First-principles data

r²SCAN+D3(BJ) gives Sb2Si3S9 (P6_3/m, hexagonal) ((0001)-plane biaxial strain: -1%) an εzz (z normal to the (0001) plane) of 0.929 %.
r²SCAN+D3(BJ) predicts that SnPt3Te8 (P-3m1) (-1% biaxial strain in the (0001) plane) has an εzz (z normal to the (0001) plane) of 1.281 %.
DFT (r2SCAN) gives ZnPo (P63mc) (+3% biaxial strain in the (0001) plane) an εzz (z normal to the (0001) plane) of -1.604 %.
DFT (r2SCAN) gives BaScRhO6 (P-31c) (-1% biaxial strain in the (0001) plane) an εzz (z normal to the (0001) plane) of 1.279 %.
DFT (PBEsol) predicts that 36H-SiC ((0001)-plane biaxial strain: -0.5%) has an εzz (z normal to the (0001) plane) of 0.109 %.
DFT (r2SCAN) gives Ga4Al3P3Sb4 (R3m) (-1.6% biaxial strain in the (0001) plane) an εzz (z normal to the (0001) plane) of 0.754 %.
rev-vdW-DF2 gives 1T-VTe2 ((0001)-plane biaxial strain: -3%) an εzz (z normal to the (0001) plane) of 5.192 %.
DFT (r2SCAN) gives Cu7MgS5Se3 (P3m1, trigonal) ((0001)-plane biaxial strain: +1.5%) an εzz (z normal to the (0001) plane) of -1.585 %.
DFT (r2SCAN) predicts that BiIn2Ni3 (P6/mmm, hexagonal) ((0001)-plane biaxial strain: +0.75%) has an εzz (z normal to the (0001) plane) of -0.534 %.
DFT (r2SCAN) predicts that Al3B3Sb4As2 (P3m1, trigonal) ((0001)-plane biaxial strain: -1.6%) has an εzz (z normal to the (0001) plane) of 0.655 %.
DFT (r2SCAN) gives BiIn2Cu (R3m, rhombohedral) ((0001)-plane biaxial strain: +1.2%) an εzz (z normal to the (0001) plane) of -1.184 %.
DFT (r2SCAN) predicts that AlPO4 (P6_422, hexagonal) ((0001)-plane biaxial strain: +2%) has an εzz (z normal to the (0001) plane) of -2.585 %.
DFT (r2SCAN) gives In2Ni3Se2 (R-3m, rhombohedral) ((0001)-plane biaxial strain: +1%) an εzz (z normal to the (0001) plane) of -0.782 %.
DFT (r2SCAN) predicts that Ru5W2 (R-3m, rhombohedral) ((0001)-plane biaxial strain: -1.2%) has an εzz (z normal to the (0001) plane) of 0.779 %.
hybrid DFT (HSE06) predicts that CuSc5Se6S2 (R3m, rhombohedral) ((0001)-plane biaxial strain: +1%) has an εzz (z normal to the (0001) plane) of -0.871 %.
r²SCAN+rVV10 gives NbSnPtTe6 (R3) (+1% biaxial strain in the (0001) plane) an εzz (z normal to the (0001) plane) of -1.216 %.